Computed values

| Crystal | Space group | Method | Remark | Total magnetic moment per atom [μB per atom] |
|---|---|---|---|---|
| WMo2Ni3Pd3 | Ama2 | r²SCAN | - | 0.00 |
| AgZn2AlSe4 | I-42m | r²SCAN | - | 0.00 |
| Sc2Th3N6 | C2/m | r²SCAN | - | 0.00 |
| Ca2LaNi5 | P-3m1 | r2SCAN+rVV10 | the magnetic order is undecided | 0.06 |
| CuNi9Te2TlZn8 | I-4m2, #119 | r²SCAN | the magnetic order is undecided | 0.03 |
| CuInSTe | Cc, #9 | r2SCAN+rVV10 | - | 0.00 |
| P4PdSe8Zr8 | R-3m, #166 | r²SCAN | - | 0.00 |
| K2BaGe4B14N14 | P3 | r²SCAN | - | 0.00 |